Calculated properties

Task: estimate the transition-state theory on r2SCAN+rVV10 result for the reaction Si-O + HCl → Si-Cl + H-O of one molecule with one Si-O bond in SiCO glass without hydrogen (carbon content 9 at.%, represented by Si₄₂C₁₀O₆₄) (one representative site, d(Si–O) = 1.63 Å, ∠Si–O–Si = 134°, attacked Si bound to 4 O, leaving O to 2 Si) (remark: not checked against measurements; the glass is a bond-switching model; rough, as the saddle's unstable mode wasn't resolved; the attacked bond doesn't fully break; no tunnelling or back reaction).
Answer: lg A at 900 °C (prefactor A in s⁻¹, incl. ZPVE contribution) 12.5

Task: estimate the ωB97M-V/SMD//B3LYP-D4 result for the oxidation of the Ge–Si bond in Ge(SiH₃)(OH)₂-SiH₃ (a cluster model of SiGe) by aqueous H₂O₂ in the presence of HF (1 mol dm⁻³ preassociated etchant, 3 further water molecules treated explicitly, oxidation in more than one elementary step) (remark: this method missed its lab check; ωB97M-V's barriers for Ge and SiGe are far above those from measured etch rates).
Answer: ΔG‡ at 25 °C (maximum rise in G from the reactants or any prior minimum) 60.5 kJ/mol and log10 of the per-bond transition state theory rate in s⁻¹ at 25 °C with 1 M preformed etchant complex 2.2

Task: estimate the transition-state theory on PBEsol with r2SCAN+rVV10's prefactor result for Au/Au(111), single adatom at a B-type step (remark: the same calculation in r2SCAN+rVV10 missed its lab check on barriers; only a scale, as the barrier is under 3 kT).
Answer: intralayer hop rate per path on the terrace, 250 °C 9.6e+10 s⁻¹ and intralayer hop rate per path on the terrace, 400 °C 1.7e+11 s⁻¹

Q: What does rev-vdW-DF2//r2SCAN+rVV10 give for GaEt3 adsorbed on α-cristobalite SiO2(101) with 2.4 OSiMe3 and 2.4 OH per nm² (undissociated, 0.61 molecules/nm²) (remark: not checked against measurements; distant slab atoms move, so it may depend on the cell's size; one of several forms of this termination)?
A: The binding energy to the surface (negative if bound) is -0.56 eV.

Q: What does HSE06 ΔSCF on r2SCAN+rVV10 geometries give for a surface O atom (bonded to 2 Hf, and to Mo of the adsorbate; level with the adsorbate-free surface's top heavy atom) beside intact adsorbed MoO2Cl2 on clean m-HfO₂(001) (at a coverage of 0.95/nm²) (remark: its lab check passed, but had no case like this; the surface is metastable, as it has a lower form; partly dissociated, with a bond stretched by over 18%; at best metastable, as a reacted form is lower; a bond of the surface opens)?
A: The oxygen 1s ionisation energy referred to the adsorbate-free surface's vacuum level after calibration against a single measured line is 535.40 eV and the binding energy offset of the oxygen 1s photoemission peak from the substrate's own peak is -0.65 eV.

Task: estimate the DFT (r2SCAN) result for a freestanding 1.32-nm-diameter nanowire oriented along the [110] direction of Ag (silver) (Fm3̄m) (temperature 300 K, axial current flow, 23 atoms in the 1D unit cell) (remark: not checked against measurements).
Answer: ballistic conductance for a Fermi level shift of -0.2 eV 16.9 G₀, ballistic conductance for a Fermi level shift of -0.1 eV 16.2 G₀, ballistic conductance for a Fermi level shift of +0.1 eV 16.5 G₀ and ballistic conductance for a Fermi level shift of +0.2 eV 16.2 G₀

Q: What does DFT (r2SCAN) give for an In atom (with a share of the trapped electrons; neighbours O at 2.05, 2.07 and 2.29 Å; nearest metal In at 2.87 Å; 1.62 Å from the defect) at an O vacancy (charge 0; the missing O was bonded to 4 In; nearest metals In at 1.6 Å, In at 1.8 Å, In at 2.2 Å, In at 2.5 Å and In at 3.6 Å) in a-In₂O₃ (remark: a learned potential made the glass)?
A: The additional s electron count in the atom's sphere compared with its defect-free value is 0.15.

Q: What does r2SCAN+rVV10 give for a single Ag adatom on freestanding graphene with one C vacancy, lattice expanded 4% in both in-plane directions (adatom at its binding site) (remark: this method missed its lab check)?
A: The atom-to-midplane distance of the sheet is 1.35 Å.

Task: estimate the r2SCAN ΔSCF on r2SCAN+rVV10 geometries result for a Cl atom (bonded to Al, and to Mo of the surface; one of 2 alike) of intact adsorbed AlCl3 on O-covered Mo(110) (0.50 ML, threefold sites, 2×1) (at a coverage of 0.89/nm²) (remark: its lab check passed, but had no case like this; at best metastable, as a reacted form is lower).
Answer: Cl 2p3/2 core-level binding energy (CLBE, Fermi-level reference, aligned to one measured peak) 199.19 eV

Task: estimate the B2GP-PLYP-D3(BJ)//ωB97X-D3(BJ) result for gaseous TiCl(NMe2)2 (name: chlorobis(dimethylamido)titanium) (remark: not checked against measurements; a ground state's spin is unsure).
Answer: adiabatic electron affinity 0.45 eV and E(neutral) − E(anion) at the anion's equilibrium geometry 0.88 eV

Task: estimate the r2SCAN+rVV10 result for Cl₂ on Si(100)-(2×1) where every dimer carries one OH on one atom and one H on the other, the OH always on the same side of the row (undissociated, 0.85 molecules/nm²) (remark: at best metastable, as a reacted form is lower in r2SCAN+rVV10).
Answer: deformation energy of the surface 0.03 eV, ΔE_def of the adsorbate 0.01 eV, interaction energy between the deformed adsorbate and the deformed surface -0.43 eV, dispersion component of the adsorption energy from the nonlocal correlation functional -0.14 eV, change in vibrational zero-point energy (ZPE) due to adsorption 0.02 eV and highest harmonic vibrational frequency of the adsorbate 475 cm^-1

Task: estimate the DFT (r2SCAN) result for a Ga atom (bonded to 4 O; to 5 O without the defect; 2.36 Å from the defect) at an O vacancy (charge +2; the missing O was bonded to 2 Ga and 2 Zn; nearest metals Zn at 1.6 Å, Zn at 2.1 Å, Ga at 2.4 Å, Ga at 2.9 Å and Zn at 3.1 Å) in gallium zinc oxide (amorphous, 1 Ga per 2 Zn) (remark: not checked against measurements; a learned potential made the glass; includes a lasting rearrangement of the glass; without the cell's charged background, about 0.2 eV higher per unit of positive charge; with the core hole its sign may differ).
Answer: initial-state Ga 1s core-level binding energy shift relative to the Ga average in the defect-free film 0.48 eV and Ga 1s binding energy shift in the initial-state approximation, relative to the same atom without the defect 0.03 eV

Q: What does dielectric-dependent range-separated hybrid r2SCAN give for adsorbed Sb atom (Sb_ad) on free-standing monolayer 1T-ZrSe₂ (remark: such values missed their lab check)?
A: The transition level ε(2+/+) measured from the VBM is 0.56 eV, the transition level ε(2+/+) measured down from the CBM is 1.26 eV, the charge-state transition energy E(+2/+1) on the absolute vacuum scale is -5.94 eV, the transition level ε(+/0) measured from the VBM is 1.18 eV, the transition level ε(+/0) measured down from the CBM is 0.64 eV and the charge-state transition energy E(+1/0) on the absolute vacuum scale is -5.32 eV.

Task: estimate the harmonic transition-state theory on RPBE//rev-vdW-DF2 result for CH₂CNCH₂* dissociation into CH₂N* and CH₂C* on the Al-terminated θ-CuAl₂(001) surface (remark: the barrier may be too low, as DFT didn't follow the whole path).
Answer: log10 kb (s⁻¹ per site, unit coverages) at 300 °C 3.9

Task: estimate the LAK on r2SCAN geometries result for an O vacancy holding one H (charge 0; as H on metal; the missing O was bonded to 2 Ga and 1 Zn; nearest metals Ga at 1.8 Å, Zn at 2.0 Å, Ga at 2.4 Å, Zn at 2.5 Å and Zn at 3.1 Å) in amorphous oxide with a metal composition of In:Ga:Zn = 1:3:6 (remark: not checked against measurements; a learned potential made the glass; it may ionize in a larger cell; this form is never the stable one in HSE06).
Answer: rms width of the whole ESR spectrum from In, Ga and H hyperfine coupling 43.1 mT, root-mean-square width of the entire electron spin resonance spectrum arising from indium, gallium and hydrogen hyperfine interactions (neglecting the nucleus that broadens it most) 3.0 mT and normalized participation ratio of the spin density (~150-atom cell) 0.053

Task: estimate the scalar-relativistic r2SCAN result for an isolated pair of neutral Ti and Ru atoms (lowest electronic state found, spin-unrestricted).
Answer: number of spin-up minus spin-down electrons with the atoms 0.8 Å apart 0.00, number of spin-up minus spin-down electrons with the atoms 0.9 Å apart 0.00, number of spin-up minus spin-down electrons with the atoms 1 Å apart 0.00, number of spin-up minus spin-down electrons with the atoms 1.1 Å apart 0.00, number of spin-up minus spin-down electrons with the atoms 1.2 Å apart 0.00 and number of spin-up minus spin-down electrons with the atoms 1.3 Å apart 0.00

Task: estimate the r2SCAN+rVV10 with HSE06 band edges result for substitutional cerium on the molybdenum site (Ce_Mo) in molybdenite (molybdenum disulfide) (P6₃/mmc) (remark: such peaks were too low in GaN; not checked against measurements).
Answer: photoluminescence peak energy for radiative recombination of a valence-band hole with the defect in charge state -2 0.78 eV

Q: What does transition-state theory on RPBE//r2SCAN+rVV10 give for the reaction Br* + H* → HBr(g) (recombinative desorption) at the two atoms of one dimer (Ge-Br and Ge-H) on otherwise chlorine-covered, 2×1-reconstructed (001) surface of silicon (periodic cell with a 2.36 nm² cross section) (remark: r2SCAN+rVV10 missed its lab check on barriers; the products lie above the transition state)?
A: The log₁₀(k/s⁻¹) for barrier crossing at 400 °C is 2.4, the log₁₀(k/s⁻¹) for barrier crossing at 600 °C is 4.9, the log₁₀(k/s⁻¹) for barrier crossing at 800 °C is 6.5 and the log₁₀(k/s⁻¹) for barrier crossing at 1000 °C is 7.6.

Q: What does rev-vdW-DF2 on r2SCAN+rVV10 geometries give for one Ne atom in amorphous SiO2 with one OH group to six Si (modelled as Si36O75H6) (at one cell's bottleneck, in a ring of 12 Si and 12 O atoms, centred 2.45 Å from the nearest atom of the undisturbed glass, closest contact Ne to O 2.58 Å) (remark: not checked against measurements; the glass is a bond-switching model)?
A: The permeation barrier (highest point on the lowest-barrier path through the glass, relative to the free gas) is 0.15 eV and the migration energy Em (deepest site to the peak of the lowest-barrier path across the glass) is 0.27 eV.

Q: What does r2SCAN (VASP) give for H interstitial at the (111) coherent twin boundary in Al (aluminum) (Fm3̄m) (remark: not checked against measurements)?
A: The minimum segregation energy over the fault sites (E_seg < 0 when bound) is -0.021 eV.

Q: What does hybrid DFT (HSE06) give for substitutional copper on the lithium site (Cu_Li) in ferroelectric lithium niobate (R3c)?
A: The shortest Cu–O separation, defect charge +4 is 1.86 Å, the Cu off-site displacement, q = +4 is 0.28 Å, the shortest Cu–O separation, defect charge +3 is 1.86 Å, the Cu off-site displacement, q = +3 is 0.27 Å, the shortest Cu–O separation, defect charge +2 is 1.98 Å and the Cu off-site displacement, q = +2 is 0.22 Å.

Q: What does HSE06 on r2SCAN geometries give for a Zn atom (bonded to 4 O at 1.90 to 2.01 Å) (the higher in coupling of 2 such) in amorphous InGaZnO4 (cooled at 270 K/ps) (defect-free, quenched sample 5) (remark: such values missed their lab check; a learned potential made the glass)?
A: The ⁶⁷Zn C_Q is 19.6 MHz.

Q: What does LAK + Boltzmann transport with a constant relaxation time give for LuIrGe (Pnma) (geometry optimized at the r²SCAN level, axis convention b < a < c) (remark: the same calculation in r2SCAN missed its lab check on Hall coefficients for a constant mean free path; the mean Hall coefficient's sign depends on the scattering that is assumed)?
A: The 295 K ordinary Hall coeff. (low field, B along a, − for electrons, + for holes) is 11.1 ×10⁻¹⁰ m³/C, the ordinary RH at 295 K (H ∥ b, low-field limit, negative if electron-like) is 5.34 ×10⁻¹⁰ m³/C, the 295 K low-field ordinary Hall coefficient (B along c, electrons negative, holes positive) is -4.25 ×10⁻¹⁰ m³/C and the orientationally averaged weak-field ordinary Hall coefficient at 295 K is 4.07 ×10⁻¹⁰ m³/C.

Q: What does DFT (r2SCAN) give for an O atom (bonded to 2 In and 2 Zn; 2.90 Å from the defect) at an O vacancy (charge +2; the missing O was bonded to 2 In and 1 Zn; nearest metals In at 2.3 Å, In at 2.4 Å, Zn at 2.8 Å, In at 2.8 Å and In at 3.1 Å) in amorphous oxide with a metal composition of In:Ga:Zn = 2:1:2 (remark: such values missed their lab check; a learned potential made the glass)?
A: The nuclear quadrupole coupling constant C_Q of ¹⁷O is 3.33 MHz and the asymmetry ηQ of the quadrupole coupling tensor is 0.20.

Q: What does r2SCAN+rVV10//rev-vdW-DF2 give for TaCl₃* + NH* formation from Ta(NH)Cl₃* on the (101̄1) plane of ε-TaN with a terminating N layer (remark: the same calculation in rev-vdW-DF2 missed its lab check; the saddle has no imaginary mode on a rigid slab; the barrier may be too low, as DFT didn't follow the whole path)?
A: The ETS − EIS, with the adsorbed reactant as initial state is 0.70 eV.

Q: What does r2SCAN-D4//ωB97X-D3(BJ) give for the gas-phase dissociative electron attachment e⁻ + Zr(NH2)3(NMe2) → Zr(NH2)2(NMe2)⁻ + NH2 (remark: not checked against measurements)?
A: The thermochemical threshold at 0 K is 3.98 eV.

Task: estimate the DFT (r2SCAN) result for InGaZnO₄:W (R3m, 11.1% substitution on the Ga site, [W] = 1.4×10²¹ cm⁻³) (Ga and Zn on separate crystal planes, periodically arranged neutral dopants, cell fixed to the undoped r2SCAN one, site point group m, spin-orbit interaction omitted) (remark: not checked against measurements; another form is close in energy, and other methods may prefer it).
Answer: mean energy of the minority-spin W d level in the conduction band (above the valence band edge) 4.50 eV, bottom of the minority-spin W d level in the conduction band (above the valence band edge) 4.22 eV, top of the minority-spin W d level in the conduction band (above the valence band edge) 4.80 eV, degree of filling of the minority-spin tungsten d impurity level lying in the conduction band 0.0 % and share on W of the minority-spin W d level in the conduction band 63 %

Task: estimate the r2SCAN+rVV10//rev-vdW-DF2 result for the reaction SiH2N(C(CH3)(NCH3))(CH3)* → SiHN(C(CH3)(NCH3))(CH3)* + H* on Ru(0001) (remark: not checked against measurements).
Answer: reaction energy relative to isolated adsorbed species, without coadsorbate interactions -0.12 eV

Task: estimate the harmonic transition-state theory on r2SCAN+rVV10//rev-vdW-DF2 result for the reaction Si2Cl6* → SiCl2SiCl3* + Cl* on Co/Si-terminated CoSi(100) (remark: the same calculation in rev-vdW-DF2 missed its lab check on barriers; an adsorbate has partly split; the slab's lower magnetic state isn't used).
Answer: log10 kb (s⁻¹ per site, unit coverages) at 300 °C 1.7

Q: What does hybrid DFT (HSE06) give for an O atom (bonded to 1 H at 0.99 Å, 1 Zn at 1.99 Å and 1 Hf at 2.10 Å; bonded to the added H; 0.7 Å into the amorphous InGaZnO4 from the interface) at an O vacancy with added H (charge +3; 0.2 Å into the amorphous InGaZnO4 from the interface) in a stack of amorphous InGaZnO₄ capped with amorphous HfO₂ (remark: one small model of the interface; includes a wider rearrangement of the stack; atoms move off their sites; the passivant doesn't stay bonded at the defect)?
A: The q_IAO(O) in the ground state is -0.93 e.

Q: What does r2SCAN+rVV10//rev-vdW-DF2 give for TiNBr* decomposition to TiBr* + N* on the mixed N–Ti termination of TiN(100) (remark: the same calculation in rev-vdW-DF2 missed its lab check; the saddle has no imaginary mode on a rigid slab)?
A: The ETS − EIS, with the adsorbed reactant as initial state is 3.30 eV.

Q: What does DFT (PBEsol) give for the Σ75 (7-51)[11-2] symmetric tilt grain boundary in diamond-cubic C (remark: from thin grains and few k-points, so it can be tenths of an eV off; the cell has a built-in field)?
A: The calculated energy gap is 4.33 eV.